Calculated properties

At the r²SCAN-L level, MgCuZn2O4 [Pmm2] (remark: doubtful: it includes the strain energy of another functional's geometry) shows a formation energy of -1.51 eV atom⁻¹.
According to DFT-PBEsol, BaMgAg [I4/mmm] has a bulk modulus B0 of 25 GPa.
According to DFT (r2SCAN), monoclinic Sr2N2Cl [C2/c, no. 15] (under biaxial strain of -3% in the (001) plane, other dimensions fixed) has a lowest Γ-point phonon frequency excluding acoustic modes (imaginary reported as negative) of 94.58 cm-1.
At the optB86b-vdW level, Hf2VTiN4 [Pmm2] (on the lattice of Hf2ZrTiN4) shows a magnetic moment per atom of 0.14 μB/atom.